First-principles data

Sc5Co (001) surface (Cmcm); DFT-r2SCAN; surface energy: 1.11 J/m²